Calculated properties

## gaseous PdH(hfac), name: (hexafluoroacetylacetonato)hydridopalladium
binary-encounter-Bethe (BEB) theory on G0W0 levels//ωB97X-D3(BJ) results
remark: not checked against measurements
total electron-impact ionization cross section at 70 eV: 23.3 Å²
total electron-impact ionization cross section at 100 eV: 24.4 Å²
total electron-impact ionization cross section at 200 eV: 21.6 Å²
total electron-impact ionization cross section at 500 eV: 13.9 Å²
total electron-impact ionization cross section at 1000 eV: 8.78 Å²

## gaseous W(CO)4, name: tetracarbonyltungsten
binary-encounter-Bethe (BEB) theory on G0W0 levels//ωB97X-D3(BJ) results
remark: not checked against measurements
total electron-impact ionization cross section at 70 eV: 18.6 Å²
total electron-impact ionization cross section at 100 eV: 18.6 Å²
total electron-impact ionization cross section at 200 eV: 15.4 Å²
total electron-impact ionization cross section at 500 eV: 9.37 Å²
total electron-impact ionization cross section at 1000 eV: 5.77 Å²

## gaseous Al(NH2)3, name: triamidoaluminium
binary-encounter-Bethe (BEB) theory on G0W0 levels//ωB97X-D3(BJ) results
remark: not checked against measurements
total electron-impact ionization cross section at 70 eV: 11.5 Å²
total electron-impact ionization cross section at 100 eV: 11.2 Å²
total electron-impact ionization cross section at 200 eV: 8.83 Å²
total electron-impact ionization cross section at 500 eV: 5.17 Å²
total electron-impact ionization cross section at 1000 eV: 3.12 Å²

## gaseous pyrimidine
binary-encounter-Bethe (BEB) theory on G0W0 levels//ωB97X-D3(BJ) results
remark: not checked against measurements
total electron-impact ionization cross section at 70 eV: 12.3 Å²
total electron-impact ionization cross section at 100 eV: 12.1 Å²
total electron-impact ionization cross section at 200 eV: 9.77 Å²
total electron-impact ionization cross section at 500 eV: 5.82 Å²
total electron-impact ionization cross section at 1000 eV: 3.55 Å²

## gaseous Rh(NH2)(OAc)2, name: bis(acetato)(amido)rhodium
binary-encounter-Bethe (BEB) theory on G0W0 levels//ωB97X-D3(BJ) results
remark: not checked against measurements
total electron-impact ionization cross section at 70 eV: 25.1 Å²
total electron-impact ionization cross section at 100 eV: 25.1 Å²
total electron-impact ionization cross section at 200 eV: 20.9 Å²
total electron-impact ionization cross section at 500 eV: 12.8 Å²
total electron-impact ionization cross section at 1000 eV: 7.90 Å²

## gaseous SiH2Br, name: bromosilyl radical
binary-encounter-Bethe (BEB) theory on G0W0 levels//ωB97X-D3(BJ) results
remark: not checked against measurements
total electron-impact ionization cross section at 70 eV: 8.63 Å²
total electron-impact ionization cross section at 100 eV: 7.95 Å²
total electron-impact ionization cross section at 200 eV: 5.81 Å²
total electron-impact ionization cross section at 500 eV: 3.20 Å²
total electron-impact ionization cross section at 1000 eV: 1.89 Å²

## gaseous PMe, name: methylphosphorus
binary-encounter-Bethe (BEB) theory on G0W0 levels//ωB97X-D3(BJ) results
remark: not checked against measurements
total electron-impact ionization cross section at 70 eV: 7.19 Å²
total electron-impact ionization cross section at 100 eV: 6.72 Å²
total electron-impact ionization cross section at 200 eV: 5.03 Å²
total electron-impact ionization cross section at 500 eV: 2.82 Å²
total electron-impact ionization cross section at 1000 eV: 1.67 Å²

## gaseous TeHBr, name: bromohydridotellurium
binary-encounter-Bethe (BEB) theory on G0W0 levels//ωB97X-D3(BJ) results
remark: not checked against measurements
total electron-impact ionization cross section at 70 eV: 10.2 Å²
total electron-impact ionization cross section at 100 eV: 9.30 Å²
total electron-impact ionization cross section at 200 eV: 6.72 Å²
total electron-impact ionization cross section at 500 eV: 3.66 Å²
total electron-impact ionization cross section at 1000 eV: 2.15 Å²

## gaseous AlCp, name: (cyclopentadienyl)aluminium
binary-encounter-Bethe (BEB) theory on G0W0 levels//ωB97X-D3(BJ) results
remark: not checked against measurements
total electron-impact ionization cross section at 70 eV: 15.5 Å²
total electron-impact ionization cross section at 100 eV: 14.6 Å²
total electron-impact ionization cross section at 200 eV: 11.2 Å²
total electron-impact ionization cross section at 500 eV: 6.36 Å²
total electron-impact ionization cross section at 1000 eV: 3.81 Å²

## gaseous SiHBrI, name: bromoiodosilyl radical
binary-encounter-Bethe (BEB) theory on G0W0 levels//ωB97X-D3(BJ) results
remark: not checked against measurements
total electron-impact ionization cross section at 70 eV: 13.5 Å²
total electron-impact ionization cross section at 100 eV: 12.3 Å²
total electron-impact ionization cross section at 200 eV: 8.92 Å²
total electron-impact ionization cross section at 500 eV: 4.88 Å²
total electron-impact ionization cross section at 1000 eV: 2.87 Å²

## gaseous Ir(O)H, name: hydridooxoiridium
binary-encounter-Bethe (BEB) theory on G0W0 levels//ωB97X-D3(BJ) results
remark: not checked against measurements
total electron-impact ionization cross section at 70 eV: 8.64 Å²
total electron-impact ionization cross section at 100 eV: 8.49 Å²
total electron-impact ionization cross section at 200 eV: 6.93 Å²
total electron-impact ionization cross section at 500 eV: 4.19 Å²
total electron-impact ionization cross section at 1000 eV: 2.57 Å²

## gaseous MoF2Cl, name: chlorodifluoromolybdenum
binary-encounter-Bethe (BEB) theory on G0W0 levels//ωB97X-D3(BJ) results
remark: not checked against measurements
total electron-impact ionization cross section at 70 eV: 10.3 Å²
total electron-impact ionization cross section at 100 eV: 10.4 Å²
total electron-impact ionization cross section at 200 eV: 8.74 Å²
total electron-impact ionization cross section at 500 eV: 5.42 Å²
total electron-impact ionization cross section at 1000 eV: 3.36 Å²